Calculated properties

Crystal & Case & Theory & Remark & Vacancy formation energy E_f (O₂ reference at 0 K, no correction) [eV] \\
\hline
ferroelectric orthorhombic (Pca2_1) Hf₀.₅Zr₀.₅O₂(111) sandwiched between short-circuited Rh(111) electrodes & 6 cation planes thick, ordered alloy, fcc Rh strained to fit the film, abrupt single-domain model, polarization counted from cubic fluorite, polarized from bottom to top, with one O vacancy just above cation plane 5 from the bottom (by its place in the cubic fluorite), on a site that is fourfold in the bulk, one per 45 Å², neutral cell & LDA on r²SCAN+rVV10 geometries & not checked against measurements & 5.85 \\
a shorted capacitor of polar (Pca21) Hf0.5Zr0.5O2 (111) between Ru(0001) electrodes & 6 cation planes thick, ordered alloy, hcp Ru strained to fit the film, abrupt single-domain model, polarization counted from cubic fluorite, polarized from bottom to top, with one O vacancy just above cation plane 5 from the bottom (by its place in the cubic fluorite), on a site that is fourfold in the bulk, one per 45 Å², neutral cell & PBEsol with a finer k-mesh on r²SCAN+rVV10 geometries & not checked against measurements & 5.63 \\
a shorted capacitor of polar (Pca21) HfO2 (111) between Ru(0001) electrodes & 6 cation planes thick, hcp Ru strained to fit the film, abrupt single-domain model, polarization counted from cubic fluorite, polarized from bottom to top, with one O vacancy in the outermost layer at the bottom interface, one per 45 Å², neutral cell & PBEsol on r²SCAN+rVV10 geometries & not checked against measurements & 3.53 \\
shorted FeCAP made of (001)-oriented Pca21 Hf₀.₅Zr₀.₅O₂ and Mo(110) electrodes & 8 cation planes thick, ordered alloy, bcc Mo strained to fit the film, abrupt single-domain model, polarization counted from cubic fluorite, polarized from bottom to top, with one O vacancy between cation planes 5 and 6 from the bottom, on a site that is fourfold in the bulk, one per 79 Å², neutral cell & LDA on r²SCAN+rVV10 geometries & not checked against measurements & 6.44 \\